Experimentally, Ta0.5Nb0.5 (alloy, Im-3m) has a Debye temperature of 261 K. At the DFT-PBEsol level, tetragonal ordered Ta0.5Nb0.5 (#129) shows a Debye temperature derived from elastic moduli of 258.9 K.
At the DFT-PBEsol level, tetragonal CoRuSi2 (#123) (on the lattice of RuCoAl2) shows a Debye temperature derived from elastic moduli of 408.4 K.
According to PET-OMAD-S (machine-learned potential), orthorhombic ordered Si0.5Sn0.5 (#44) has a Debye temperature derived from elastic moduli of 255.8 K.
According to DFT-PBEsol, trigonal MoWB (#156) has a Debye temperature derived from elastic moduli of 512.7 K.